At the r2SCAN meta-GGA level, N at the O position (NO) in hexagonal La2O3 (P-3m1) (charge +4, at a 4-fold site of O, C1 but nearly Cs symmetry, local vibrational mode: the 3rd highest of 3, mostly of atoms other than the defect's N) (remark: its lab check passed, but had no case like this) shows a mode frequency (harmonic) of 648 cm⁻¹ and a harmonic vibrational frequency with the defect's ¹⁴N replaced by ¹⁵N of 647 cm⁻¹.
According to DD-r2SCAN, Bi on Al's site in rhombohedral LaAlO3 (R-3c) (in its lowest form at each charge) (remark: rough, as the host's stress is far from linear; not checked against measurements) has an algebraically smallest eigenvalue of P_ij, the elastic dipole tensor, in the +2 charge state with E_F at the valence-band edge (positive if the crystal expands) of 22.7 eV, a P_2 (principal elastic dipole components ordered P_1 ≤ P_2 ≤ P_3, positive = expansive), q = +2, E_F = E_VBM of 26.2 eV and a maximum eigenvalue of the elastic dipole tensor P_ij for q = +2 and E_F = E_VBM (positive = expansive) of 26.2 eV.